DFT results

Calculations on CaHAsO₄·2H₂O in Cc, #9 with r2SCAN and r2SCAN+rVV10 (remark: signs depend on the cell's orientation) yield a 11 component of the linear electro-optic tensor r of 0.27 pm/V, a 23 component of the linear electro-optic tensor r of -0.25 pm/V, a 21 component of the linear electro-optic tensor r of -0.18 pm/V and a 53 component of the linear electro-optic tensor r of 0.06 pm/V.
Calculations on LiScP₂O₇ in P2₁, #4 with DFT-r2SCAN (remark: signs depend on the cell's orientation) yield a 41 component of the linear electro-optic tensor r of -0.38 pm/V and a 12 component of the linear electro-optic tensor r of -0.31 pm/V.
With r2SCAN and r2SCAN+rVV10, we obtain for BiAsN in Cm, #8 (remark: signs depend on the cell's orientation) a 51 component of the linear electro-optic tensor r of 0.36 pm/V, a 42 component of the linear electro-optic tensor r of 0.10 pm/V, a 23 component of the linear electro-optic tensor r of 0.10 pm/V and a 13 component of the linear electro-optic tensor r of -0.08 pm/V.
With r2SCAN and r2SCAN+rVV10, we obtain for In2Te3 in Cc (remark: signs depend on the cell's orientation) a 21 component of the linear electro-optic tensor r of 2.38 pm/V, a 62 component of the linear electro-optic tensor r of 1.79 pm/V, a 42 component of the linear electro-optic tensor r of -1.47 pm/V and a 31 component of the linear electro-optic tensor r of -0.87 pm/V.
Calculations on Ag₂MgGeS₄ in Pmn2₁, #31 with DFT-r2SCAN (remark: signs depend on the cell's orientation) yield a 33 component of the linear electro-optic tensor r of -2.79 pm/V, a 23 component of the linear electro-optic tensor r of 1.64 pm/V, a 42 component of the linear electro-optic tensor r of 1.14 pm/V, a 51 component of the linear electro-optic tensor r of 0.81 pm/V and a 13 component of the linear electro-optic tensor r of 0.00 pm/V.
Calculations on BaSi₂O₂N₂ in Cmc2₁, #36 with DFT-r2SCAN (remark: signs depend on the cell's orientation) yield a 42 component of the linear electro-optic tensor r of 1.43 pm/V, a 51 component of the linear electro-optic tensor r of -0.98 pm/V, a 13 component of the linear electro-optic tensor r of -0.66 pm/V, a 33 component of the linear electro-optic tensor r of 0.28 pm/V and a 23 component of the linear electro-optic tensor r of 0.07 pm/V.
With DFT-r2SCAN, we obtain for LaGaOS₂ in Pca2₁, #29 (remark: signs depend on the cell's orientation) a 33 component of the linear electro-optic tensor r of 1.18 pm/V, a 42 component of the linear electro-optic tensor r of -1.05 pm/V, a 23 component of the linear electro-optic tensor r of -0.84 pm/V, a 13 component of the linear electro-optic tensor r of -0.46 pm/V and a 51 component of the linear electro-optic tensor r of -0.39 pm/V.
With DFT-r2SCAN, we obtain for BaZnSnF6 in P3 (remark: signs depend on the cell's orientation) a 51 component of the linear electro-optic tensor r of -9.66 pm/V, a 41 component of the linear electro-optic tensor r of 4.78 pm/V, a 11 component of the linear electro-optic tensor r of 3.33 pm/V, a 13 component of the linear electro-optic tensor r of -1.93 pm/V, a 22 component of the linear electro-optic tensor r of -0.37 pm/V and a 33 component of the linear electro-optic tensor r of -0.35 pm/V.
With DFT-r2SCAN, we obtain for Bi₆TiO₈(PO₄)₂ in C2, #5 (remark: signs depend on the cell's orientation) a 22 component of the linear electro-optic tensor r of -5.89 pm/V, a 32 component of the linear electro-optic tensor r of -5.09 pm/V, a 43 component of the linear electro-optic tensor r of -4.34 pm/V, a 61 component of the linear electro-optic tensor r of -3.78 pm/V, a 12 component of the linear electro-optic tensor r of -2.41 pm/V and a 63 component of the linear electro-optic tensor r of 2.03 pm/V.
With DFT-r2SCAN, we obtain for Pb3Zr2TiO9 in Cm (remark: signs depend on the cell's orientation) a 11 component of the linear electro-optic tensor r of -18.7 pm/V, a 51 component of the linear electro-optic tensor r of 18.7 pm/V, a 42 component of the linear electro-optic tensor r of 13.5 pm/V, a 23 component of the linear electro-optic tensor r of 8.07 pm/V, a 33 component of the linear electro-optic tensor r of 5.86 pm/V and a 53 component of the linear electro-optic tensor r of 5.05 pm/V.
Calculations on CaY₄S₇ in Cm, #8 with DFT-r2SCAN (remark: signs depend on the cell's orientation) yield a 13 component of the linear electro-optic tensor r of -2.89 pm/V, a 33 component of the linear electro-optic tensor r of 2.74 pm/V, a 53 component of the linear electro-optic tensor r of -2.44 pm/V, a 23 component of the linear electro-optic tensor r of 1.53 pm/V, a 51 component of the linear electro-optic tensor r of -1.48 pm/V and a 11 component of the linear electro-optic tensor r of -1.32 pm/V.
With DFT-r2SCAN, we obtain for AgInS2 in Pna21 (remark: signs depend on the cell's orientation) a 33 component of the linear electro-optic tensor r of -3.60 pm/V, a 23 component of the linear electro-optic tensor r of 2.04 pm/V, a 13 component of the linear electro-optic tensor r of 1.85 pm/V, a 51 component of the linear electro-optic tensor r of 1.68 pm/V and a 42 component of the linear electro-optic tensor r of 1.61 pm/V.
Calculations on NaTlF₄ in P3₁21, #152 with DFT-r2SCAN (remark: signs depend on the cell's orientation) yield a 11 component of the linear electro-optic tensor r of -0.06 pm/V and a 41 component of the linear electro-optic tensor r of 0.05 pm/V.
With DFT-r2SCAN, we obtain for CdGeN₂ in I4̄2d, #122 (remark: signs depend on the cell's orientation) a 41 component of the linear electro-optic tensor r of 0.30 pm/V and a 63 component of the linear electro-optic tensor r of -0.02 pm/V.
Calculations on RbGeIO6 in P312 with DFT-r2SCAN (remark: signs depend on the cell's orientation) yield a 22 component of the linear electro-optic tensor r of 0.54 pm/V and a 41 component of the linear electro-optic tensor r of 0.07 pm/V.
With r2SCAN and r2SCAN+rVV10, we obtain for Bi3InS6 in Cmc21 (remark: signs depend on the cell's orientation) a 42 component of the linear electro-optic tensor r of -13.2 pm/V, a 51 component of the linear electro-optic tensor r of -9.04 pm/V, a 33 component of the linear electro-optic tensor r of 8.70 pm/V, a 13 component of the linear electro-optic tensor r of -7.75 pm/V and a 23 component of the linear electro-optic tensor r of -4.90 pm/V.